Calculated properties

Crystal, Space group, System, Functional, Result
tetragonal lanthanum manganese nitride (LaMn2N2), "I4/mmm, no. 139", -, r2SCAN meta-GGA, density 7.01 g/cm³; cohesive energy 4.66 eV/atom; states at Fermi level 0.458 per eV per atom
hexagonal BeB2C2, "P63/mmc, no. 194", no spin, DFT (PBE), density 2.31 g/cm³; cohesive energy 6.46 eV/atom; states at Fermi level 0.02 per eV per atom
CuGaF6, R32, -, DFT (PBE), density 4.12 g/cm³; energy above competing phases 38 meV/atom; cohesive energy 3.57 eV/atom; states at Fermi level 0.10 per eV per atom
HfFeInAl4, P4/mmm, -, r2SCAN meta-GGA, density 6.41 g/cm³; cohesive energy 4.23 eV/atom; states at Fermi level 0.44 per eV per atom
tetragonal cerium iridium copper germanide (CeIrCuGe2), "P4/nmm, no. 129", -, DFT (PBE), density 9.83 g/cm³; energy above competing phases 6 meV/atom; cohesive energy 5.17 eV/atom; states at Fermi level 0.79 per eV per atom
rhombohedral Rb6O2Br4, "R-3c, no. 167", -, r2SCAN+rVV10, density 3.48 g/cm³; energy above competing phases 80 meV/atom; cohesive energy 3.02 eV/atom
hexagonal zirconium beryllium germanide (Zr5BeGe3), "P63/mcm, no. 193", -, r2SCAN meta-GGA, density 6.88 g/cm³; energy above competing phases 44 meV/atom; cohesive energy 5.64 eV/atom; states at Fermi level 0.60 per eV per atom
Li2Fe5O8, C2/m, -, r2SCAN meta-GGA, density 4.69 g/cm³; cohesive energy 4.98 eV/atom; states at Fermi level 0.23 per eV per atom
Nb3Au, Pm-3n, -, DFT (PBE), density 11.00 g/cm³; energy above competing phases -2 meV/atom; cohesive energy 6.11 eV/atom; states at Fermi level 1.76 per eV per atom
Y3GaGe, Pmc21, -, r2SCAN meta-GGA, density 5.45 g/cm³; energy above competing phases 34 meV/atom; cohesive energy 4.60 eV/atom; states at Fermi level 0.25 per eV per atom
tetragonal Cu3Sr2O4Cl2, "I4/mmm, no. 139", -, r2SCAN meta-GGA, density 4.39 g/cm³; energy above competing phases 20 meV/atom; cohesive energy 4.43 eV/atom
tetragonal Bi2TlO4Br, "P4/nbm, no. 125", -, r2SCAN+rVV10, density 9.23 g/cm³; energy above competing phases -12 meV/atom; cohesive energy 3.74 eV/atom